Formula  Space group  Case  Functional  Remark  Result
NiTe  R-3m  -  PBEsol + Boltzmann transport with electron-phonon scattering  the same calculation in r2SCAN missed its lab check on Hall coefficients for a constant mean free path; without dispersion, so weakly bound layers or chains may lie too far apart  ordinary weak-field Hall coefficient at 295 K (negative if electron-like) (field along a) 1.57 ×10⁻¹⁰ m³/C; ordinary weak-field Hall coefficient at 295 K (negative if electron-like) (field along c) 3.22 ×10⁻¹⁰ m³/C; ordinary weak-field Hall coefficient at 295 K (negative if electron-like) (averaged over directions) 2.12 ×10⁻¹⁰ m³/C; phonon-limited Hall mobility at 295 K (from the means over directions) 12 cm²/(V s)
barium iridium phosphide (BaIrP)  P2$_1$3  at the r2SCAN equilibrium geometry  r²SCAN + SOC + Boltzmann transport with a constant relaxation time  the same calculation in r2SCAN missed its lab check on Hall coefficients for a constant mean free path  ordinary weak-field Hall coefficient at 295 K (negative if electron-like) 9.91 ×10⁻¹⁰ m³/C
Pd5Cu5B2  F-43m  r2SCAN structure  PBEsol + Boltzmann transport with a constant mean free path  the same calculation in r2SCAN missed its lab check; may not be converged  ordinary weak-field Hall coefficient at 295 K (negative if electron-like) -1.67 ×10⁻¹⁰ m³/C
tantalum ruthenium phosphide (TaRuP)  Pnma  r²SCAN meta-GGA geometry, axes labelled c, a, b from longest to shortest  r²SCAN + Boltzmann transport with a constant mean free path  this method missed its lab check; a component's sign depends on the scattering that is assumed; the bands' parts of the mean Hall coefficient nearly cancel, so unequal scattering could change even its sign; so anisotropic that a polycrystal's value can lie far from the mean  ordinary weak-field Hall coefficient at 295 K (negative if electron-like) (field along a) 11.2 ×10⁻¹⁰ m³/C; ordinary weak-field Hall coefficient at 295 K (negative if electron-like) (field along b) -3.96 ×10⁻¹⁰ m³/C; ordinary weak-field Hall coefficient at 295 K (negative if electron-like) (field along c) -8.63 ×10⁻¹⁰ m³/C; ordinary weak-field Hall coefficient at 295 K (negative if electron-like) (averaged over directions) -0.472 ×10⁻¹⁰ m³/C